{"formula": "V4ZnAlC2", "sg": "P-6m2", "case": "under uniaxial strain of +1% in the [1-100] direction", "xc": "CHGNet 0.3.0 (machine-learned potential)", "volume [Å³ per atom]": 12.1}
{"formula": "Cr2Co3", "sg": "I4/mmm", "case": "pressure: 5 GPa", "xc": "MEAM (force field)", "volume [Å³ per atom]": 11.0}
{"formula": "TiMnCoGa", "sg": "F-43m", "case": "-0.8% (001) biaxial strain", "xc": "MACE-MPA-0 (machine-learned potential)", "volume [Å³ per atom]": 12.7}
{"formula": "Lu2OS2", "sg": "P2_1/c", "case": "pressure: 7.5 GPa", "xc": "r2SCAN", "volume [Å³ per atom]": 17.1}
{"formula": "Ag8Ge", "sg": "I4/mmm", "xc": "r2SCAN+rVV10+SOC", "formation energy [eV per atom]": 0.06}
{"formula": "FePt6Ni", "sg": "P4/mmm", "case": "+2% biaxial strain in the (001) plane", "xc": "PBEsol", "density of states within about 0.2 eV of the Fermi level [states/eV per atom]": 1.163, "spin polarisation near the Fermi level [%]": -24.05, "largest spin moment on one atom [μB]": 3.160, "energy relative to the unstrained cell [meV/atom]": 10.20, "mean in-plane stress, positive in tension [GPa]": 5.623}
{"formula": "GeSc2HfO6", "sg": "P-6m2", "xc": "PBEsol", "calculated band gap [eV]": 0.00}
{"formula": "TiMo4Ge3", "sg": "I4/mmm", "case": "keeping the TiRu4Ge3 lattice", "xc": "r2SCAN", "density of states within about 0.2 eV of the Fermi level [states/eV per atom]": 0.824, "shear modulus (Hill average) [GPa]": 75.20, "Young's modulus (Hill average) [GPa]": 208.2, "elastic constant C11 [GPa]": 471.6, "elastic constant C12 [GPa]": 140.7, "elastic constant C13 [GPa]": 285.6}